{"compound": "sublimation Ti2(C6H18N4Si)2(NMe2)4(s) → Ti2(C6H18N4Si)2(NMe2)4(g) (C6H18N4Si has SMILES CN(C)[Si]([N-2])(N(C)C)N(C)C)", "system": "molecular solid, space group: P-1, formula units per primitive cell: 1", "method": "r2SCAN+rVV10//rev-vdW-DF2", "remark": "the same calculation in rev-vdW-DF2 missed its lab check on differences between like compounds", "E_sub (no ZPE or thermal corrections) [kJ mol⁻¹]": 178.7, "sublimation enthalpy ΔH_sub at 298 K [kJ mol⁻¹]": 175.9}
{"compound": "solid Co(C12H20P)(acac) (C12H20P has SMILES CC(C)(C)c1ccc(C(C)(C)C)[p-]1)", "system": "molecular crystal, space group P-1, 2 formula units per primitive cell", "method": "r2SCAN-D4//rev-vdW-DF2", "remark": "the same calculation in rev-vdW-DF2 missed its lab check on differences between like compounds", "E_sub (no ZPE or thermal corrections) [kJ mol⁻¹]": 116.1, "sublimation enthalpy at 298 K, estimated as the static lattice energy magnitude minus 2RT [kJ mol⁻¹]": 111.2, "dispersion component (D4) of the static energy of sublimation [kJ mol⁻¹]": 77.8}
{"compound": "solid Sn(C9H15N2Si)Cl3 (C9H15N2Si has SMILES Cc1cccc([N-][Si](C)(C)C)n1)", "system": "P-1 molecular crystal with 4 formula units in the primitive unit cell", "method": "r2SCAN-D4//rev-vdW-DF2", "remark": "the same calculation in rev-vdW-DF2 missed its lab check on differences between like compounds", "E_sub (no ZPE or thermal corrections) [kJ mol⁻¹]": 108.9, "sublimation enthalpy at 298 K, estimated as the static lattice energy magnitude minus 2RT [kJ mol⁻¹]": 103.9, "dispersion component (D4) of the static energy of sublimation [kJ mol⁻¹]": 67.9}
{"compound": "solid Ti(C5H4tBu)2Cl2", "system": "molecular crystal, space group P21, 2 formula units per primitive cell", "method": "r2SCAN+rVV10//rev-vdW-DF2", "remark": "the same calculation in rev-vdW-DF2 missed its lab check on differences between like compounds", "E_sub (no ZPE or thermal corrections) [kJ mol⁻¹]": 148.3, "sublimation enthalpy at 298 K, estimated as the static lattice energy magnitude minus 2RT [kJ mol⁻¹]": 143.3}
{"compound": "solid Cu(C10H19N2)2 (C10H19N2 has SMILES C[N-]C(C)=CC(C)=NCC(C)C)", "system": "C2/c molecular crystal with 2 formula units in the primitive unit cell", "method": "rev-vdW-DF2", "remark": "this method missed its lab check on differences between like compounds; this functional's sublimation energies depend on the pseudopotentials", "E_sub (no ZPE or thermal corrections) [kJ mol⁻¹]": 136.1, "sublimation enthalpy at 298 K, estimated as the static lattice energy magnitude minus 2RT [kJ mol⁻¹]": 131.1, "energy required to separate the crystal into isolated molecules frozen at their crystal geometry [kJ mol⁻¹]": 149.6, "intramolecular energy change on going from the crystal conformation to the relaxed gas-phase conformation [kJ mol⁻¹]": -13.5}
{"compound": "ZnCl2 sublimation", "system": "framework structure, space group Pna21, 4 formula units per primitive cell", "method": "PBE0-D4//rev-vdW-DF2", "remark": "the same calculation in rev-vdW-DF2 missed its lab check on differences between like compounds", "E_sub (no ZPE or thermal corrections) [kJ mol⁻¹]": 146.5, "sublimation enthalpy ΔH_sub at 298 K [kJ mol⁻¹]": 143.0, "dispersion component (D4) of the static energy of sublimation [kJ mol⁻¹]": 49.4}
{"compound": "solid C17H45GeN3Si4 (SMILES CC(C)(C)C1=[N+]([Si](C)(C)C)[Ge-]([N]([Si](C)(C)C)[Si](C)(C)C)[N]1[Si](C)(C)C)", "system": "P21/c molecular crystal with 4 formula units in the primitive unit cell", "method": "PBE0-D4//rev-vdW-DF2", "remark": "the same calculation in rev-vdW-DF2 missed its lab check on differences between like compounds", "E_sub (no ZPE or thermal corrections) [kJ mol⁻¹]": 115.8, "sublimation enthalpy at 298 K, estimated as the static lattice energy magnitude minus 2RT [kJ mol⁻¹]": 110.8, "dispersion component (D4) of the static energy of sublimation [kJ mol⁻¹]": 136.9}
{"compound": "Au(PF3)Cl (solid)", "system": "molecular solid, space group: Pnma, formula units per primitive cell: 4", "method": "r2SCAN+rVV10//rev-vdW-DF2", "remark": "the same calculation in rev-vdW-DF2 missed its lab check on differences between like compounds", "E_sub (no ZPE or thermal corrections) [kJ mol⁻¹]": 98.3, "sublimation enthalpy ΔH_sub at 298 K [kJ mol⁻¹]": 93.5}
{"compound": "sublimation 1/2 Ir2(C3H3N2)2(CO)4(s) → IrC5H3N2O2(g) (C3H3N2 has SMILES c1cn[n-]c1)", "system": "molecular crystal, space group Pnma, 4 formula units per primitive cell, hypothetical packing copied from the Rh analogue", "method": "r2SCAN+rVV10//rev-vdW-DF2", "remark": "the same calculation in rev-vdW-DF2 missed its lab check on differences between like compounds", "E_sub (no ZPE or thermal corrections) [kJ mol⁻¹]": 207.2, "sublimation enthalpy at 298 K, estimated as the static lattice energy magnitude minus 2RT [kJ mol⁻¹]": 202.2}
{"compound": "solid ZrBr4", "system": "molecular crystal, space group Pa-3, 8 formula units per primitive cell, hypothetical packing copied from the Ti analogue", "method": "rev-vdW-DF2", "remark": "this method missed its lab check on differences between like compounds; the real compound may be bridged, and far less volatile; this functional's sublimation energies depend on the pseudopotentials", "E_sub (no ZPE or thermal corrections) [kJ mol⁻¹]": 62.9, "sublimation enthalpy ΔH_sub at 298 K [kJ mol⁻¹]": 57.9, "energy required to separate the crystal into isolated molecules frozen at their crystal geometry [kJ mol⁻¹]": 62.9, "intramolecular energy change on going from the crystal conformation to the relaxed gas-phase conformation [kJ mol⁻¹]": 0.0}
{"compound": "sublimation Ti2(C6H15NSi)2(NMe2)4(s) → Ti2(C6H15NSi)2(NMe2)4(g) (C6H15NSi has SMILES CC[Si]([N-2])(CC)CC)", "system": "P21/c molecular crystal with 2 formula units in the primitive unit cell", "method": "rev-vdW-DF2", "remark": "this method missed its lab check on differences between like compounds; this functional's sublimation energies depend on the pseudopotentials", "E_sub (no ZPE or thermal corrections) [kJ mol⁻¹]": 150.9, "sublimation enthalpy ΔH_sub at 298 K [kJ mol⁻¹]": 149.2, "energy required to separate the crystal into isolated molecules frozen at their crystal geometry [kJ mol⁻¹]": 161.6, "intramolecular energy change on going from the crystal conformation to the relaxed gas-phase conformation [kJ mol⁻¹]": -10.7}
{"compound": "solid Ta(NtBu)(NMe2)3", "system": "molecular crystal (hypothetical), prototype: Nb analogue, space group: R-3, f.u. per primitive cell: 2, disorder: approximated by an ordered model", "method": "PBE0-D4//rev-vdW-DF2", "remark": "the same calculation in rev-vdW-DF2 missed its lab check on differences between like compounds", "E_sub (no ZPE or thermal corrections) [kJ mol⁻¹]": 84.9, "sublimation enthalpy ΔH_sub at 298 K [kJ mol⁻¹]": 80.2, "dispersion component (D4) of the static energy of sublimation [kJ mol⁻¹]": 94.2}
{"compound": "solid Zr(C7H13N2)2(NEt2)2 (C7H13N2 has SMILES CN=C(C)C=C(C)[N-]C)", "system": "P21/c molecular crystal with 4 formula units in the primitive unit cell", "method": "PBE0-D4//rev-vdW-DF2", "remark": "the same calculation in rev-vdW-DF2 missed its lab check on differences between like compounds", "E_sub (no ZPE or thermal corrections) [kJ mol⁻¹]": 119.5, "sublimation enthalpy at 298 K, estimated as the static lattice energy magnitude minus 2RT [kJ mol⁻¹]": 114.5, "dispersion component (D4) of the static energy of sublimation [kJ mol⁻¹]": 140.6}
{"compound": "sublimation 1/4 Cu4(C3H9O3P)4(O2CCF3)4(s) → CuC5F3H9O5P(g) (C3H9O3P has SMILES COP(OC)OC)", "system": "molecular solid with P-1 symmetry, 2-formula-unit primitive cell, idealized ordered version of a disordered crystal", "method": "r2SCAN+rVV10//rev-vdW-DF2", "remark": "the same calculation in rev-vdW-DF2 missed its lab check on differences between like compounds", "E_sub (no ZPE or thermal corrections) [kJ mol⁻¹]": 170.5, "sublimation enthalpy ΔH_sub at 298 K [kJ mol⁻¹]": 165.9}
{"compound": "sublimation 1/2 Ga2(tBu)2(NEtMe)2Cl2(s) → GaC7ClH17N(g)", "system": "molecular solid, P-421c, 4 f.u. per primitive cell, assumed isostructural with the aluminum analogue", "method": "PBE0-D4//rev-vdW-DF2", "remark": "the same calculation in rev-vdW-DF2 missed its lab check on differences between like compounds", "E_sub (no ZPE or thermal corrections) [kJ mol⁻¹]": 159.4, "sublimation enthalpy at 298 K, estimated as the static lattice energy magnitude minus 2RT [kJ mol⁻¹]": 154.5}
{"compound": "process 1/2 W2Br8S2 (solid) → WBr4S (gas)", "system": "P21/c molecular crystal with 2 formula units in the primitive unit cell", "method": "r2SCAN-D4//rev-vdW-DF2", "remark": "the same calculation in rev-vdW-DF2 missed its lab check on differences between like compounds", "E_sub (no ZPE or thermal corrections) [kJ mol⁻¹]": 86.1, "sublimation enthalpy ΔH_sub at 298 K [kJ mol⁻¹]": 81.2}
{"compound": "solid Ru3(CO)10(NO)2", "system": "molecular crystal, space group P21/c, 4 formula units per primitive cell", "method": "r2SCAN-D4//rev-vdW-DF2", "remark": "the same calculation in rev-vdW-DF2 missed its lab check on differences between like compounds; the crystal wasn't fully relaxed", "E_sub (no ZPE or thermal corrections) [kJ mol⁻¹]": 107.9, "sublimation enthalpy at 298 K, estimated as the static lattice energy magnitude minus 2RT [kJ mol⁻¹]": 102.9, "dispersion component (D4) of the static energy of sublimation [kJ mol⁻¹]": 72.7}
{"compound": "sublimation 1/2 Al2(C2H6NO)2(Et)4(s) → AlC6H16NO(g) (C2H6NO has SMILES NCC[O-])", "system": "P21/c molecular crystal with 2 formula units in the primitive unit cell", "method": "rev-vdW-DF2", "remark": "this method missed its lab check on differences between like compounds; this functional's sublimation energies depend on the pseudopotentials", "E_sub (no ZPE or thermal corrections) [kJ mol⁻¹]": 152.8, "sublimation enthalpy ΔH_sub at 298 K [kJ mol⁻¹]": 147.5}
{"compound": "sublimation 1/2 Ga2(NHtBu)2Cl4(s) → GaC4Cl2H10N(g)", "system": "P21/c molecular crystal with 2 formula units in the primitive unit cell", "method": "rev-vdW-DF2", "remark": "this method missed its lab check on differences between like compounds; this functional's sublimation energies depend on the pseudopotentials", "E_sub (no ZPE or thermal corrections) [kJ mol⁻¹]": 176.3, "sublimation enthalpy ΔH_sub at 298 K [kJ mol⁻¹]": 169.5}
{"compound": "solid Sn(tBu)2(C5H4NSe)2 (C5H4NSe has SMILES [Se-]c1ccccn1)", "system": "molecular crystal, space group C2, 1 formula unit per primitive cell", "method": "PBE0-D4//rev-vdW-DF2", "remark": "the same calculation in rev-vdW-DF2 missed its lab check on differences between like compounds", "E_sub (no ZPE or thermal corrections) [kJ mol⁻¹]": 138.4, "sublimation enthalpy ΔH_sub at 298 K [kJ mol⁻¹]": 135.2, "dispersion component (D4) of the static energy of sublimation [kJ mol⁻¹]": 146.8}
{"compound": "sublimation reaction 2 WOCl4(s) → W2Cl8O2(g)", "system": "chain structure, space group I4, 1 formula unit per primitive cell", "method": "r2SCAN-D4//rev-vdW-DF2", "remark": "the same calculation in rev-vdW-DF2 missed its lab check on differences between like compounds", "E_sub (no ZPE or thermal corrections) [kJ mol⁻¹]": 161.5, "sublimation enthalpy ΔH_sub at 298 K [kJ mol⁻¹]": 156.5}
{"compound": "sublimation 1/4 Zn4(OtBu)4(Et)4(s) → ZnC6H14O(g)", "system": "molecular solid with P-1 symmetry, 2-formula-unit primitive cell, idealized ordered version of a disordered crystal", "method": "r2SCAN-D4//rev-vdW-DF2", "remark": "the same calculation in rev-vdW-DF2 missed its lab check on differences between like compounds", "E_sub (no ZPE or thermal corrections) [kJ mol⁻¹]": 164.2, "sublimation enthalpy at 298 K, estimated as the static lattice energy magnitude minus 2RT [kJ mol⁻¹]": 159.2}
{"compound": "solid Al(C14H28NSi3)(Et)2 (C14H28NSi3 has SMILES C[Si](C)(C)[C-]([Si](C)(C)C)[Si](C)(C)c1ccccn1)", "system": "P-1 molecular crystal with 2 formula units in the primitive unit cell", "method": "PBE0-D4//rev-vdW-DF2", "remark": "the same calculation in rev-vdW-DF2 missed its lab check on differences between like compounds", "E_sub (no ZPE or thermal corrections) [kJ mol⁻¹]": 119.5, "sublimation enthalpy at 298 K, estimated as the static lattice energy magnitude minus 2RT [kJ mol⁻¹]": 114.6, "dispersion component (D4) of the static energy of sublimation [kJ mol⁻¹]": 128.9}
{"compound": "solid Hf(C7H15N2O)4 (C7H15N2O has SMILES CCN(C)C([O-])=NC(C)C)", "system": "molecular crystal, space group P21/c, 4 formula units per primitive cell", "method": "rev-vdW-DF2", "remark": "this method missed its lab check on differences between like compounds; this functional's sublimation energies depend on the pseudopotentials", "E_sub (no ZPE or thermal corrections) [kJ mol⁻¹]": 185.6, "sublimation enthalpy at 298 K, estimated as the static lattice energy magnitude minus 2RT [kJ mol⁻¹]": 180.7, "energy required to separate the crystal into isolated molecules frozen at their crystal geometry [kJ mol⁻¹]": 195.9, "intramolecular energy change on going from the crystal conformation to the relaxed gas-phase conformation [kJ mol⁻¹]": -10.3}
{"compound": "Al2I6 sublimation", "system": "P21/c molecular crystal with 2 formula units in the primitive unit cell", "method": "r2SCAN-D4//rev-vdW-DF2", "remark": "the same calculation in rev-vdW-DF2 missed its lab check on differences between like compounds", "E_sub (no ZPE or thermal corrections) [kJ mol⁻¹]": 93.5, "sublimation enthalpy ΔH_sub at 298 K [kJ mol⁻¹]": 88.6, "dispersion component (D4) of the static energy of sublimation [kJ mol⁻¹]": 62.0}
{"compound": "sublimation 1/2 Ti2(C4H11N)4(NtBu)2Cl4(s) → TiC12Cl2H31N3(g) (C4H11N has SMILES CC(C)(C)N)", "system": "P21/c molecular crystal with 2 formula units in the primitive unit cell", "method": "rev-vdW-DF2", "remark": "this method missed its lab check on differences between like compounds; this functional's sublimation energies depend on the pseudopotentials", "E_sub (no ZPE or thermal corrections) [kJ mol⁻¹]": 177.0, "sublimation enthalpy at 298 K, estimated as the static lattice energy magnitude minus 2RT [kJ mol⁻¹]": 172.0}
{"compound": "sublimation Ga2(NEt2)2H4(s) → Ga2(NEt2)2H4(g)", "system": "molecular solid, P21/c, 2 f.u. per primitive cell, assumed isostructural with the aluminum analogue", "method": "rev-vdW-DF2", "remark": "this method missed its lab check on differences between like compounds; this functional's sublimation energies depend on the pseudopotentials", "E_sub (no ZPE or thermal corrections) [kJ mol⁻¹]": 91.2, "sublimation enthalpy at 298 K, estimated as the static lattice energy magnitude minus 2RT [kJ mol⁻¹]": 86.2, "energy required to separate the crystal into isolated molecules frozen at their crystal geometry [kJ mol⁻¹]": 92.2, "intramolecular energy change on going from the crystal conformation to the relaxed gas-phase conformation [kJ mol⁻¹]": -1.0}
{"compound": "solid Zn(acac)2(py)", "system": "P21/c molecular crystal with 4 formula units in the primitive unit cell", "method": "r2SCAN-D4//rev-vdW-DF2", "remark": "the same calculation in rev-vdW-DF2 missed its lab check on differences between like compounds", "E_sub (no ZPE or thermal corrections) [kJ mol⁻¹]": 152.9, "sublimation enthalpy at 298 K, estimated as the static lattice energy magnitude minus 2RT [kJ mol⁻¹]": 148.0, "dispersion component (D4) of the static energy of sublimation [kJ mol⁻¹]": 83.8}
{"compound": "solid Ta(C5Me5)(C7H7) (C7H7 has SMILES C1=CC=C[CH-]C=C1)", "system": "molecular crystal, space group Pnma, 4 formula units per primitive cell, an ordered model of a disordered crystal", "method": "rev-vdW-DF2", "remark": "this method missed its lab check on differences between like compounds; this functional's sublimation energies depend on the pseudopotentials", "E_sub (no ZPE or thermal corrections) [kJ mol⁻¹]": 114.2, "sublimation enthalpy at 298 K, estimated as the static lattice energy magnitude minus 2RT [kJ mol⁻¹]": 109.2, "energy required to separate the crystal into isolated molecules frozen at their crystal geometry [kJ mol⁻¹]": 118.1, "intramolecular energy change on going from the crystal conformation to the relaxed gas-phase conformation [kJ mol⁻¹]": -4.0}
{"compound": "sublimation 1/2 Zn2(C6H12NS2)4(s) → ZnC12H24N2S4(g) (C6H12NS2 has SMILES CCN(C(=S)[S-])C(C)C)", "system": "P21/c molecular crystal with 2 formula units in the primitive unit cell", "method": "r2SCAN+rVV10//rev-vdW-DF2", "remark": "the same calculation in rev-vdW-DF2 missed its lab check on differences between like compounds", "E_sub (no ZPE or thermal corrections) [kJ mol⁻¹]": 167.5, "sublimation enthalpy ΔH_sub at 298 K [kJ mol⁻¹]": 164.9}
{"compound": "solid Cu(C14H28N3OS)2 (C14H28N3OS has SMILES CC(C)N(C(=O)N=C([S-])N(C(C)C)C(C)C)C(C)C)", "system": "molecular solid, space group: P-1, formula units per primitive cell: 1", "method": "rev-vdW-DF2", "remark": "this method missed its lab check on differences between like compounds; this functional's sublimation energies depend on the pseudopotentials", "E_sub (no ZPE or thermal corrections) [kJ mol⁻¹]": 209.0, "sublimation enthalpy ΔH_sub at 298 K [kJ mol⁻¹]": 206.5, "energy required to separate the crystal into isolated molecules frozen at their crystal geometry [kJ mol⁻¹]": 213.8, "intramolecular energy change on going from the crystal conformation to the relaxed gas-phase conformation [kJ mol⁻¹]": -4.8}
{"compound": "solid Al2Cu2(OtBu)8", "system": "molecular crystal, space group P-1, 1 formula unit per primitive cell", "method": "r2SCAN-D4//rev-vdW-DF2", "remark": "the same calculation in rev-vdW-DF2 missed its lab check on differences between like compounds; the crystal's bond lengths may be wrong, to judge by measurements", "E_sub (no ZPE or thermal corrections) [kJ mol⁻¹]": 150.8, "sublimation enthalpy at 298 K, estimated as the static lattice energy magnitude minus 2RT [kJ mol⁻¹]": 145.9, "dispersion component (D4) of the static energy of sublimation [kJ mol⁻¹]": 117.3}